Formula  System  Method  Remark  Stable charge state q for all Fermi levels in the gap of the WSe2 monolayer [e]
complex of added H and an O dangling bond (two Hf nearest neighbors) in the vicinity of the a-HfO2/single-layer WSe2 interface  1.4 Å into the amorphous HfO2 from interface 2  HISS  one site in one model; shallow levels aren't counted; a lower structure may be missing  0.00